Simulation summary

r²SCAN run on TaMnTe2, neutral tellurium on the manganese site in a sheet, 32-atom host supercell finished: density of states within about 0.4 eV of the Fermi level = 0.492 states/eV per atom, spin polarisation near the Fermi level = 3.72 %, net spin moment of the cell = 10.15 μB, largest spin moment on one atom = 2.333 μB
MS-B86bl run on HfTaPd6 (P63/mmc), neutral palladium on the tantalum site, 48-atom host supercell finished: density of states within about 0.4 eV of the Fermi level = 0.277 states/eV per atom
GGA-PBEsol run on Cr8Rh (I4/mmm), neutral chromium vacancy defect (14-fold site), 27-atom host supercell finished: density of states within about 0.4 eV of the Fermi level = 1.027 states/eV per atom
r2SCAN+SOC run on BaPt4In (F-43m), neutral indium vacancy defect, 24-atom host supercell finished: density of states within about 0.4 eV of the Fermi level = 0.463 states/eV per atom
HSE run on Sc3Ni7B2 (C2/m) finished: density of states within about 0.4 eV of the Fermi level = 0.398 states/eV per atom
HSE run on YSc2Pt9 (P4/mmm), neutral platinum vacancy defect (site 4 of 4), 24-atom host supercell finished: density of states within about 0.4 eV of the Fermi level = 0.505 states/eV per atom
r2SCAN+D3(BJ)-ATM run on Ba5Bi3 (P63/mcm) finished: density of states within about 0.4 eV of the Fermi level = 0.398 states/eV per atom
mBEEF run on NbRh2Pt (P4/mmm), neutral platinum vacancy defect, 32-atom host supercell finished: density of states within about 0.4 eV of the Fermi level = 0.557 states/eV per atom
MS1 run on Au4InSn2 (Pbam), silver substitutional on gold (next to 2 Au, 2 In and 3 Sn), substituted fraction x = 1/16 (remark: doubtful) finished: density of states within about 0.4 eV of the Fermi level = 0.304 states/eV per atom
HSE03 run on 6R-tantalum disulfide, lead substitutional on tantalum (site 2 of 2), substituted fraction x = 1/8 finished: density of states within about 0.4 eV of the Fermi level = 0.344 states/eV per atom
GGA-PBEsol run on TiRuP (P31m) finished: density of states within about 0.4 eV of the Fermi level = 0.678 states/eV per atom
GGA-PBEsol run on TiMoGe4 (C2/m), neutral germanium vacancy defect (next to 5 Ge, 3 Mo and 2 Ti), 36-atom host supercell finished: density of states within about 0.4 eV of the Fermi level = 0.503 states/eV per atom
HSE12s run on SrPdGe3 (I4mm), Cd substituting for Pd, 1 in 5 finished: density of states within about 0.4 eV of the Fermi level = 0.265 states/eV per atom
r²SCAN run on Nb8AsP7 (Amm2), selenium substitutional on phosphorus (site 4 of 5), substituted fraction x = 1/14 finished: density of states within about 0.4 eV of the Fermi level = 0.274 states/eV per atom
r²SCAN run on Mn2PdNi9 (P4/mmm), iron substitutional on manganese, Fe doping level: 12.5% finished: density of states within about 0.4 eV of the Fermi level = 0.793 states/eV per atom, spin polarisation near the Fermi level = -53.64 %, net spin moment of the cell = 54.32 μB, largest spin moment on one atom = 3.603 μB
vdW-DF-cx run on TaNb3Mo4 (Pmmm), neutral molybdenum vacancy defect (next to 6 Nb and 2 Ta), 32-atom host supercell finished: density of states within about 0.4 eV of the Fermi level = 0.798 states/eV per atom
r²SCAN run on Ca2Pd4ZnSb3 (P-4m2), neutral antimony vacancy defect (4-fold site), 30-atom host supercell finished: density of states within about 0.4 eV of the Fermi level = 0.491 states/eV per atom
r2SCAN+rVV10 run on La6ZrO12 (R-3), neutral zirconium on the lanthanum site, 38-atom host supercell finished: density of states within about 0.4 eV of the Fermi level = 0.938 states/eV per atom
r2SCAN+SOC run on Sc2RuAl3 (P63/mmc), cadmium substitutional on aluminum, Cd doping level: 16.7% (remark: doubtful: the average over energy may be far from the value at the Fermi level itself, and can even change the other way) finished: density of states within about 0.4 eV of the Fermi level = 0.598 states/eV per atom
r2SCAN-L run on Ni4Ga3Ge (R3), neutral nitrogen interstitial, 32-atom host supercell finished: density of states within about 0.4 eV of the Fermi level = 0.330 states/eV per atom
r2SCAN+D3(BJ) run on Ti5In2N3 (R-3m), gallium substitutional on indium, substituted fraction x = 1/8 finished: density of states within about 0.4 eV of the Fermi level = 0.488 states/eV per atom
HSE run on Hf3ZrTi2N6 (P4/mmm), neutral zirconium on the titanium site, 48-atom host supercell finished: density of states within about 0.4 eV of the Fermi level = 0.317 states/eV per atom
MS1 run on Ti6Rh7Al16 (Fm-3m), cadmium substitutional on aluminum (9-fold site), substituted fraction x = 1/16 finished: density of states within about 0.4 eV of the Fermi level = 0.583 states/eV per atom
rVV10 run on Ba2AgAuSb2 (P-6m2), Ge substituting for Sb (next to 3 Ag), 1 in 8 finished: density of states within about 0.4 eV of the Fermi level = 0.259 states/eV per atom
r²SCAN run on Sn3BiTe4 (R-3m), neutral Sn interstitial, 32-atom cell finished: density of states within about 0.4 eV of the Fermi level = 0.351 states/eV per atom
LDA run on Sr2PtLi (Cm) finished: density of states within about 0.4 eV of the Fermi level = 0.574 states/eV per atom
r²SCAN run on TaNb14Ir (Cmmm), neutral Nb vacancy (site 3 of 6), 32-atom cell finished: density of states within about 0.4 eV of the Fermi level = 1.161 states/eV per atom
HSE run on A15 V3Sn, titanium substitutional on tin, Ti doping level: 12.5% finished: density of states within about 0.4 eV of the Fermi level = 0.828 states/eV per atom
r2SCAN+D3(BJ) run on HfZrCu2Sn4 (P4mm) finished: density of states within about 0.4 eV of the Fermi level = 0.392 states/eV per atom
HSE run on Fe5Al8 (I-43m), gold substitutional on aluminum (12-fold site), substituted fraction x = 1/16 finished: density of states within about 0.4 eV of the Fermi level = 0.265 states/eV per atom, spin polarisation near the Fermi level = -9.48 %, largest spin moment on one atom = 2.708 μB
r²SCAN run on ZrMn4In (F-43m) finished: density of states within about 0.4 eV of the Fermi level = 0.576 states/eV per atom, spin polarisation near the Fermi level = -0.77 %, largest spin moment on one atom = 3.702 μB
HSE run on Ti4SnBiN2 (P-6m2), neutral bismuth vacancy defect, 32-atom host supercell finished: density of states within about 0.4 eV of the Fermi level = 0.459 states/eV per atom